Simulation summary

compound	space group	case	method	atomic volume [Å3/atom]
tetragonal LuNi2Si2	I4/mmm, no. 139	-	r²SCAN	14.3
monoclinic Hg4SSeTe2	Pm, no. 6	at 1.5 GPa	PBE	31.5
rhombohedral MnZnSn2O6	R3, no. 146	-	PBE	12.2
orthorhombic AuBiH4	Cmmm, no. 65	-	optB88-vdW	13.3
Ti7NiSi8	Cm	-	MACE-MPA-0 (machine-learned potential)	14.5
monoclinic Ga2PAs	Pm, no. 6	-	GFN1-xTB (tight binding)	23.2
AlBAs2	Amm2	-	rev-vdW-DF2	21.7
rhombohedral Ga5As3Sb2	R3m, no. 160	+1% biaxial strain in the (0001) plane	PBE	26.7
rhombohedral CdZnO2	R3m, no. 160	-1% biaxial strain in the (0001) plane	PBE	14.4
L11 PtCu	-	-	PBE	14.0
orthorhombic ScPb2TaO6	Pmm2, no. 25	-	PBEsol	13.6
cubic double perovskite Cs2NaBiI6	-	+1.5% biaxial strain in the (111) plane	PET-MAD-S 1.6 (machine-learned potential)	47.7